Computed values

Pt2Fe5Cu (space group Cmmm, #65) | MACE-MPA-0 (machine-learned potential) | modulus of rigidity (Hill average): 54.65 GPa | E_VRH: 148.2 GPa | Poisson's ratio (Hill): 0.356 | longitudinal acoustic velocity (polycrystalline average): 4.588 km/s | polycrystalline shear wave velocity: 2.169 km/s | θD from elastic constants: 308.3 K
sodium antimonate (space group P4/mbm, #127) | MACE-MPA-0+D3(BJ) (machine-learned potential) | modulus of rigidity (Hill average): 99.08 GPa | E_VRH: 243.3 GPa | second-order elastic constant C11: 232.3 GPa | second-order elastic constant C12: 112.5 GPa | second-order elastic constant C13: 72.82 GPa | second-order elastic constant C33: 372.8 GPa
Pt3Ge (space group Pm-3m, #221), on the lattice of Pt3Sn | PET-OMAD-S (machine-learned potential) | modulus of rigidity (Hill average): 35.35 GPa | E_VRH: 98.36 GPa | second-order elastic constant C11: 197.8 GPa | second-order elastic constant C12: 127.5 GPa | second-order elastic constant C44: 35.46 GPa | Poisson's ratio (Hill): 0.391
YPbPSe (space group P4/mmm), on the lattice of YPbPS | PBE | modulus of rigidity (Hill average): 42.22 GPa | E_VRH: 108.3 GPa | second-order elastic constant C11: 147.3 GPa | second-order elastic constant C12: 86.09 GPa | second-order elastic constant C13: 22.31 GPa | second-order elastic constant C33: 190.4 GPa